Simulation summary

compound; space group; case; functional; remark; result
Sr5P3F; P63/mcm; -; HSE06+SOC; -; "a-axis electrical conductivity per relaxation time σ/τ of the undoped material at 900 K 0.00042 ×10¹⁸ per Ω m s; c-axis electrical conductivity per relaxation time σ/τ of the undoped material at 900 K 0.0013 ×10¹⁸ per Ω m s"
alpha-quartz silicon(IV) oxide; -; complex of an O vacancy and substitutional N on the O site; hybrid DFT (HSE06); "N_O–v_O(+2) is lower with its parts further apart; a lower state of N_O–v_O(+2) may be missing; N_O–v_O(+2) may not be converged"; magnetic moment (q = +2) 1 μB